DFT results

FeV2O6 (C2/m) by r2SCAN+U -> elastic tensor component C44 54.7 GPa, elastic tensor component C55 48.6 GPa, elastic tensor component C66 50.6 GPa, elastic tensor component C15 -24.8 GPa, elastic tensor component C25 -46.2 GPa, elastic tensor component C35 -53.9 GPa
Ti8VBi2 (C2/m) by DFT-r2SCAN -> elastic tensor component C11 145 GPa, elastic tensor component C12 55.2 GPa, elastic tensor component C13 58.5 GPa, elastic tensor component C22 199 GPa, elastic tensor component C23 71.8 GPa, elastic tensor component C33 155 GPa
Y4PdIn3 (P4/mmm) by DFT-r2SCAN -> elastic tensor component C11 94.6 GPa, elastic tensor component C12 49.5 GPa, elastic tensor component C13 60.1 GPa, elastic tensor component C33 84.3 GPa, elastic tensor component C44 41.8 GPa, elastic tensor component C66 40.0 GPa
SrCaO2 (I4_1/amd) by DFT-r2SCAN -> elastic tensor component C11 200 GPa, elastic tensor component C12 52.3 GPa, elastic tensor component C13 54.8 GPa, elastic tensor component C33 210 GPa, elastic tensor component C44 64.5 GPa, elastic tensor component C66 63.2 GPa
NaNi(SO4)F·2H2O (P2_1/m) by r2SCAN+U -> elastic tensor component C44 22.0 GPa, elastic tensor component C55 26.0 GPa, elastic tensor component C66 25.9 GPa, elastic tensor component C15 -12.8 GPa, elastic tensor component C25 -10.3 GPa, elastic tensor component C35 -8.6 GPa
Sc10Ga3Ge3 (P-62m) by DFT-r2SCAN -> elastic tensor component C11 196 GPa, elastic tensor component C12 42.1 GPa, elastic tensor component C13 36.6 GPa, elastic tensor component C33 137 GPa, elastic tensor component C44 60.2 GPa
A-site-ordered perovskite CaCu3Cr4O12 by r2SCAN+U -> elastic tensor component C11 393 GPa, elastic tensor component C12 140 GPa, elastic tensor component C44 111 GPa
BiCuS (P1) by DFT-r2SCAN -> elastic tensor component C44 3.8 GPa, elastic tensor component C55 15.1 GPa, elastic tensor component C66 5.8 GPa, elastic tensor component C14 4.7 GPa, elastic tensor component C15 -1.6 GPa, elastic tensor component C16 -3.4 GPa
Sr2BiNiO6 (P2_1/c) by r2SCAN+U -> elastic tensor component C11 198 GPa, elastic tensor component C12 93.8 GPa, elastic tensor component C13 103 GPa, elastic tensor component C22 213 GPa, elastic tensor component C23 86.9 GPa, elastic tensor component C33 154 GPa
Sr2V3O8(OH) (P2_1/m) by r2SCAN+U -> elastic tensor component C46 4.4 GPa
Zr2Sb (I4/mmm) by DFT-r2SCAN -> elastic tensor component C11 146 GPa, elastic tensor component C12 104 GPa, elastic tensor component C13 82.3 GPa, elastic tensor component C33 195 GPa, elastic tensor component C44 23.0 GPa, elastic tensor component C66 84.1 GPa
Ti3CO3 (P2_1/m) by DFT-r2SCAN -> elastic tensor component C11 300 GPa, elastic tensor component C12 100 GPa, elastic tensor component C13 60.3 GPa, elastic tensor component C22 443 GPa, elastic tensor component C23 79.1 GPa, elastic tensor component C33 384 GPa